Simulation summary

| Crystal | Space group | System | measured | Functional | Remark | E_f [eV] |
|---|---|---|---|---|---|---|
| zirconium disilicide | Cmcm | neutral Zr vacancy, 30-atom cell, Si-rich growth conditions | - | DFT-PBEsol | - | 1.59 |
| C | Fmmm | neutral C vacancy, 24-atom cell, from the pure elements | C (graphite, P63/mmc): vacancy formation energy 7 eV | rev-vdW-DF2 | - | 7.85 |
| In6P4SbAs | C222 | neutral In vacancy (next to 4 P), 24-site supercell, all Δμ = 0 relative to the elemental phases | - | LAK | doubtful: it includes the strain energy of another functional's geometry | 4.61 |
| Mo3GeSi5 | Fmm2 | neutral Mo vacancy (next to 1 Ge and 9 Si), 27-site supercell, all Δμ = 0 relative to the elemental phases | - | AM05 | doubtful: it includes the strain energy of another functional's geometry | 4.06 |
| Sn2PtS3Se3 | Cm | neutral Pt vacancy, 36-site supercell, all Δμ = 0 relative to the elemental phases | - | DFT-PBEsol | doubtful: it includes the strain energy of another functional's geometry | 4.78 |
| ε-cobalt monosilicide | - | neutral Co vacancy, 32-atom cell, Si-rich growth conditions | - | PBE+rVV10L | doubtful: it includes the strain energy of another functional's geometry | 0.20 |
| GaAlP2 | Cm | neutral Ga vacancy (site 2 of 2), 32-site supercell, all Δμ = 0 relative to the elemental phases | - | DFT (LDA) | - | 4.38 |
| Ga5AlSb6 | P3m1 | neutral Al interstitial, 36-site supercell, all Δμ = 0 relative to the elemental phases | - | MACE-MPA-0 (machine-learned potential) | - | 1.49 |
| tin carbide | P6_3mc | neutral C vacancy (site 1 of 2), 32-atom cell, Sn-rich growth conditions | - | PBE+D3(BJ) | - | 1.87 |
| In5AlP6 | P-4m2 | neutral Al-on-In antisite (site 3 of 3), 24-site supercell, all Δμ = 0 relative to the elemental phases | - | PBE+rVV10L | doubtful: it includes the strain energy of another functional's geometry | -0.67 |
| GeSb2S4 | R3m | neutral Ge-on-Sb antisite (site 2 of 2), 28-site supercell, all Δμ = 0 relative to the elemental phases | - | SCAN | doubtful: it includes the strain energy of another functional's geometry | -0.11 |
| AlBN2 | P3m1 | neutral B vacancy (site 2 of 2), -2% biaxial strain in the (0001) plane of the ordered structure, 32-atom supercell, referenced to the pure elements | - | DFT-PBE | doubtful: it includes the strain energy of another functional's geometry | 6.76 |
| Sb4S3Se3 | Pm | neutral Sb vacancy (next to 3 S and 3 Se), 40-site supercell, all Δμ = 0 relative to the elemental phases | - | PET-MAD-S 1.6+D3(BJ) (machine-learned potential) | - | 2.47 |
| InGa2AlSb4 | P1 | neutral Ga interstitial, 32-site supercell, all Δμ = 0 relative to the elemental phases | - | PET-MAD-S 1.6 (machine-learned potential) | - | 1.55 |
| SnSi4Ge5 | Cm | neutral Si vacancy (site 3 of 4), 30-atom cell, from the pure elements | - | SevenNet-l3i5 (machine-learned potential) | - | 1.90 |
| Al2PAs | P3m1 | neutral P-on-Al antisite (next to 3 As and 1 P), referenced to the elemental phases, 36 atoms per supercell, biaxial ε_∥ = +1.2% in (0001) | - | PW91 | doubtful: it includes the strain energy of another functional's geometry | 2.68 |
| M'-type yttrium tantalate | - | neutral Y-on-Ta antisite, 24-site supercell, all Δμ = 0 relative to the elemental phases | - | RPBE | doubtful: it includes the strain energy of another functional's geometry | 4.22 |
| Ge5STe4 | Cm | neutral Te vacancy (site 4 of 4), 30-site supercell, all Δμ = 0 relative to the elemental phases | - | rev-vdW-DF2 | doubtful: it includes the strain energy of another functional's geometry | 2.47 |
| SnZrGe2Si2N8 | Pm | neutral Si-on-Ge antisite (site 2 of 2), 28-site supercell, all Δμ = 0 relative to the elemental phases | - | DFT-PBE | - | -2.22 |
| In3Ga2AlN6 | Cm | neutral Ga-on-In antisite (site 1 of 3), 36-site supercell, all Δμ = 0 relative to the elemental phases | - | SevenNet-l3i5 (machine-learned potential) | - | -1.26 |
| Ge2Si9C | P3m1 | neutral Si vacancy (site 8 of 9), 48-site supercell, all Δμ = 0 relative to the elemental phases | - | DFT-r2SCAN | doubtful: it includes the strain energy of another functional's geometry | 1.76 |
| skutterudite cobalt triantimonide | - | neutral Co vacancy, 32-atom cell, Sb-rich growth conditions | - | SevenNet-0 (machine-learned potential) | - | 0.48 |
| TaMoSSe3 | P3m1 | neutral Se vacancy (site 1 of 3), 24-site supercell, all Δμ = 0 relative to the elemental phases | - | rev-vdW-DF2 | doubtful: it includes the strain energy of another functional's geometry | 3.01 |
| SrHfNi2Sb2 | R3m | neutral Ni-on-Hf antisite, 24-site supercell, all Δμ = 0 relative to the elemental phases | - | DFT-PBE | doubtful: it includes the strain energy of another functional's geometry | 2.68 |